DFT results

## ScRu2Al2 (P4/mbm)
r2SCAN results
electrons per atom (filled shells, Sc 3d): 1.8
band centre from the Fermi level (filled shells, Sc 3d): -2.32 eV
electrons per atom (filled shells, Ru 4d): 7.7
band centre from the Fermi level (filled shells, Ru 4d): -2.19 eV
electrons per atom (filled shells, Al 3p): 2.1
band centre from the Fermi level (filled shells, Al 3p): -3.45 eV

## C9H8F7NSi (P-1)
r2SCAN+rVV10 results
electrons per atom (filled shells, C 2p): 2.5
band centre from the valence band top (filled shells, C 2p): -5.76 eV
electrons per atom (filled shells, F 2p): 5.2
band centre from the valence band top (filled shells, F 2p): -6.88 eV

## Cu2O (Fd-3m)
r2SCAN results
electrons per atom (filled shells, Cu 3d): 9.6
band centre from the valence band top (filled shells, Cu 3d): -1.72 eV
electrons per atom (filled shells, O 2p): 5.2
band centre from the valence band top (filled shells, O 2p): -6.17 eV

## Mn2AuS4 (Fd-3m)
r2SCAN results
electrons per atom (filled shells, Mn 3d): 5.2
band centre from the Fermi level (filled shells, Mn 3d): -3.80 eV
electrons per atom (filled shells, Au 5d): 9.5
band centre from the Fermi level (filled shells, Au 5d): -4.13 eV
electrons per atom (filled shells, S 3p): 4.7
band centre from the Fermi level (filled shells, S 3p): -3.98 eV

## UCoGe (P63/mmc, No. 194)
r2SCAN results
electrons per atom (filled shells, U 6d): 2.9
band centre from the Fermi level (filled shells, U 6d): -2.92 eV
electrons per atom (filled shells, U 5f): 2.9
band centre from the Fermi level (filled shells, U 5f): -0.79 eV
electrons per atom (filled shells, Co 3d): 7.7
band centre from the Fermi level (filled shells, Co 3d): -2.14 eV

## Na2HfTe3O12 (R-3m)
r2SCAN results
electrons per atom (filled shells, Hf 5d): 1.7
band centre from the valence band top (filled shells, Hf 5d): -3.07 eV
electrons per atom (filled shells, Te 5s): 0.7
band centre from the valence band top (filled shells, Te 5s): -9.69 eV
electrons per atom (filled shells, Te 5p): 1.2
band centre from the valence band top (filled shells, Te 5p): -5.60 eV

## CuZn2Ga6 (R3)
r2SCAN results
electrons per atom (filled shells, Cu 3d): 9.7
band centre from the Fermi level (filled shells, Cu 3d): -3.64 eV
electrons per atom (filled shells, Zn 3d): 9.9
band centre from the Fermi level (filled shells, Zn 3d): -7.69 eV
electrons per atom (filled shells, Ga 4s): 1.3
band centre from the Fermi level (filled shells, Ga 4s): -5.76 eV

## RbMg4Bi2Sb (P4/mmm, No. 123)
r2SCAN+rVV10 results
electrons per atom (filled shells, Sb 5s): 1.8
band centre from the valence band top (filled shells, Sb 5s): -9.56 eV
electrons per atom (filled shells, Sb 5p): 5.0
band centre from the valence band top (filled shells, Sb 5p): -2.77 eV

## NbNiRuZn (F-43m, No. 216)
r2SCAN results
electrons per atom (filled shells, Nb 4d): 4.3
band centre from the Fermi level (filled shells, Nb 4d): -3.18 eV
electrons per atom (filled shells, Ni 3d): 8.8
band centre from the Fermi level (filled shells, Ni 3d): -2.58 eV
electrons per atom (filled shells, Ru 4d): 7.5
band centre from the Fermi level (filled shells, Ru 4d): -2.76 eV

## La2Pd4AgGe3 (P-4m2, No. 115)
r2SCAN results
electrons per atom (filled shells, Ag 4d): 9.8
band centre from the Fermi level (filled shells, Ag 4d): -5.01 eV
electrons per atom (filled shells, Ge 4s): 1.4
band centre from the Fermi level (filled shells, Ge 4s): -8.82 eV
electrons per atom (filled shells, Ge 4p): 2.9
band centre from the Fermi level (filled shells, Ge 4p): -2.96 eV

## double perovskite Ba2YbRuO6
r2SCAN results
electrons per atom (filled shells, Ru 4d): 5.5
band centre from the valence band top (filled shells, Ru 4d): -4.21 eV
electrons per atom (filled shells, O 2p): 5.0
band centre from the valence band top (filled shells, O 2p): -2.63 eV

## Heusler Co2FeSn (Fm-3m, No. 225)
r2SCAN results
electrons per atom (filled shells, Sn 5p): 3.3
band centre from the Fermi level (filled shells, Sn 5p): -4.57 eV

## KPd2Te3 (R-3m, No. 166)
r2SCAN+rVV10 results
electrons per atom (filled shells, K 3p): 6.0
band centre from the valence band top (filled shells, K 3p): -14.48 eV
electrons per atom (filled shells, Pd 4d): 9.2
band centre from the valence band top (filled shells, Pd 4d): -3.09 eV
electrons per atom (filled shells, Te 5s): 1.8
band centre from the valence band top (filled shells, Te 5s): -11.28 eV

## CaLaPt2 (Fm-3m, No. 225)
r2SCAN results
electrons per atom (filled shells, La 5d): 2.3
band centre from the Fermi level (filled shells, La 5d): -3.11 eV
electrons per atom (filled shells, La 4f): 0.2
band centre from the Fermi level (filled shells, La 4f): -2.69 eV
electrons per atom (filled shells, Pt 5d): 9.2
band centre from the Fermi level (filled shells, Pt 5d): -3.11 eV